Crystal  System  Theory  Remark  Added area-specific resistance vs. the undoped boundary [fΩ m²]  RA [fΩ m²]  1 − T̄ (T̄ = mean electron transmission probability) [%]  Landauer conductance per unit area [×10¹⁵ S/m²]
fcc Cu Σ9 (114)[1-10] symmetrical tilt grain boundary containing Mg  substituting for Cu, 3.69 solute atoms per nm²  r²SCAN + Landauer transport  this method missed its lab check on pure metals' clean boundaries; a lower structure may exist; may not be converged  0.018  0.136  13.3  0.9815
Si-decorated Σ9 (114)[1-10] symmetric tilt grain boundary in bcc W  substituting for W, 4.69 solute atoms per nm²  LAK + Landauer transport  the same calculation in r2SCAN missed its lab check on pure metals' clean boundaries; may not be converged  0.98  2.53  65.9  0.2608
Co substituting for Si at the (131) twin boundary in C54 TiSi2  1.37 solute atoms per nm², with a the shortest axis and c the longest  r²SCAN + Landauer transport  this method missed its lab check on pure metals' clean boundaries; may not be converged  0.010  1.95  54.9  0.2816
molybdenum-containing Σ = 3 (111)[1-10] symmetrical tilt (coherent twin) boundary in face-centred cubic Ir  substituting for Ir, 3.12 solute atoms per nm²  PBEsol + Landauer transport  the same calculation in r2SCAN missed its lab check on pure metals' clean boundaries; may not be converged  0.163  0.260  33.2  1.276
Cl substituting for Al at the Σ5 (310)[001] symmetric tilt grain boundary in θ-CuAl2  1.1 solute atoms per nm²  LAK + Landauer transport  the same calculation in r2SCAN missed its lab check on pure metals' clean boundaries; may include another fault beside the boundary; may not be converged  0.203  0.727  39.8  0.5477
fcc Rh Σ9 (114)[1-10] symmetrical tilt grain boundary containing Ru  substituting for Rh, 0.82 solute atoms per nm²  r²SCAN + Landauer transport  this method missed its lab check on pure metals' clean boundaries; may not be converged  0.007  0.416  49.7  1.194
Ag at the Σ5 (310)[001] symmetric tilt boundary in body-centred cubic Mo  substituting for Mo, 6.37 solute atoms per nm²  r²SCAN + Landauer transport  this method missed its lab check on pure metals' clean boundaries; may not be converged  0.797  1.46  64.3  0.4388
Cu substituting for Ni at the (101) twin boundary in MnP-type NiSi  1.98 solute atoms per nm²  LAK + Landauer transport  the same calculation in r2SCAN missed its lab check on pure metals' clean boundaries; a lower structure may exist; may not be converged  -0.54  1.21  42.8  0.3539
Ag at the (21-31) twin GB in Ru (hcp)  substituting for Ru, 1.07 solute atoms per nm²  r²SCAN + Landauer transport  this method missed its lab check on pure metals' clean boundaries; may not be converged  0.042  0.809  55.1  0.6811
symmetric Σ7 (321)[-111] tilt grain boundary in NiAl (CsCl structure) decorated with P on Ni sites  3.26 solute atoms per nm²  PBEsol + Landauer transport  the same calculation in r2SCAN missed its lab check on pure metals' clean boundaries; the solute changed the boundary's structure; may not be converged  0.439  1.15  54.6  0.4760
substitutional Ti on the Sc sublattice at the Σ3 (112)[1-10] symmetric tilt boundary in L12 Al3Sc  1.22 solute atoms per nm²  PBEsol + Landauer transport  the same calculation in r2SCAN missed its lab check on pure metals' clean boundaries; may not be converged  0.040  1.77  50.0  0.2822
substitutional W on the Co sublattice at the Σ3 (112)[1-10] symmetric tilt boundary in fluorite CoSi2  2.89 solute atoms per nm²  LAK + Landauer transport  the same calculation in r2SCAN missed its lab check on pure metals' clean boundaries; the solute changed the boundary's structure; may not be converged  1.08  2.89  70.0  0.2423